Formula & Symmetry & Case & Functional & Theoretical widest gap in the density of states around E_F [eV] & Theoretical highest occupied to lowest unoccupied eigenvalue gap [eV] \\
\hline
NaSrRhF6 & P312 & La dopant on a Sr site, La doping level: 25% & DFT (LDA) & 1.176 & 0.000 \\